Relaxed structures from a DFT study of interstitial F in MgZn3Se4 (P-43m)

They can include metastable forms and reference structures, such as a clean host or a free molecule. Learned potentials proposed many of the starting structures, and made any amorphous part.

A periodic cell (FMg6Se24Zn18, charge -1), relaxed in DD-RSH-CAM with forces of up to 0.14 eV/Å left:
49
Lattice="-5.7376 -5.7376 5.7376 -5.7376 5.7376 5.7376 -5.7376 0 -11.4751" pbc="T T T"
Zn -8.621 0.049 -8.568
Se -7.242 1.523 -7.155
Zn -8.573 -2.826 -5.781
Mg -5.741 0.064 -5.736
Zn -8.742 3.025 -5.634
Mg -11.233 5.51 -5.504
F -10.115 4.411 -4.402
Se -10.008 -4.094 -4.269
Se -7.164 -1.44 -4.292
Se -10.008 1.389 -4.267
Zn -11.402 2.991 -2.988
Zn -8.591 -0.034 -2.865
Zn -11.506 -2.827 -2.821
Zn -2.814 0.014 -2.808
Zn -5.698 2.85 -2.845
Se -4.311 -1.468 -1.494
Se -12.904 1.507 -1.509
Se -9.996 -1.446 -1.415
Se -7.195 1.448 -1.444
Se -10.026 4.28 -1.377
Zn -8.581 -2.91 -0.017
Mg -11.482 0.043 -0.021
Mg -5.744 -0.046 0.015
Zn -8.614 2.859 0.025
Se -4.285 1.445 1.429
Se -7.212 4.285 1.449
Se -9.97 -4.288 1.495
Se -12.83 -1.461 1.474
Se -7.195 -1.506 1.488
Se -1.619 -1.466 1.468
Se -10.01 1.438 1.48
Zn -14.499 -0.105 2.71
Zn -5.748 2.859 2.813
Zn -5.759 -2.939 2.926
Zn -8.601 -0.022 2.88
Zn -11.514 2.834 2.864
Se -12.984 1.401 4.218
Se -9.982 -1.485 4.307
Se -4.302 -1.452 4.262
Se -7.199 1.471 4.273
Se -7.078 -4.403 4.402
Zn -8.542 -2.929 5.723
Mg -11.506 -0.01 5.696
Mg -5.742 -0.005 5.728
Zn -8.668 2.862 5.716
Se -7.197 -1.454 7.179
Se -10.062 1.447 7.164
Zn -8.578 0.05 8.561
Se -9.998 -1.462 9.846

A periodic cell (FMg6Se24Zn18, atomic moments summing to 0.7 μB), relaxed in r2SCAN:
49
Lattice="-5.7376 -5.7376 5.7376 -5.7376 5.7376 5.7376 -5.7376 0 -11.4751" pbc="T T T"
Zn -8.6 -0.004 -8.608
Se -9.994 -1.478 -7.212
Se -7.193 1.464 -7.213
Zn -8.575 -2.871 -5.742
Mg -11.411 -0.022 -5.691
Mg -5.722 0.012 -5.725
Zn -8.572 2.868 -5.738
Se -9.97 -4.26 -4.254
Se -12.912 -1.504 -4.284
Se -7.336 -1.308 -4.283
Se -10.006 1.515 -4.257
Zn -14.293 -0.037 -2.877
Zn -2.851 -0.03 -2.904
Zn -11.491 2.876 -2.875
Zn -11.427 -2.853 -2.836
Zn -6.12 -2.76 -2.795
Zn -8.699 0.061 -2.796
Se -4.278 -1.595 -1.607
Se -15.715 -1.479 -1.478
Se -7.088 1.448 -1.534
Se -12.946 1.476 -1.504
Se -10.09 -1.398 -1.387
Se -9.992 4.248 -1.443
Se -7.299 -4.288 -1.348
Mg -5.66 -0.069 -0.064
Zn -8.375 2.983 -0.117
Zn -8.68 -2.821 0.028
Mg -17.171 0.004 0.002
Mg -11.511 0.232 0.212
Se -9.28 1.134 1.161
Se -7.087 -1.559 1.436
Se -1.477 -1.453 1.439
Se -4.255 1.439 1.436
Se -9.995 -4.28 1.485
Se -12.931 -1.485 1.479
F -11.854 1.595 1.516
Se -7.095 4.312 1.463
Zn -11.424 -2.843 2.821
Zn -5.676 -2.932 2.892
Zn -14.325 -0.012 2.873
Zn -5.686 2.841 2.854
Zn -8.347 -0.134 2.995
Se -7.201 -4.302 4.257
Se -9.957 -1.455 4.25
Se -7.102 1.468 4.32
Zn -8.587 -2.884 5.732
Mg -11.403 0.047 5.718
Zn -8.594 2.85 5.714
Se -9.944 1.459 7.209
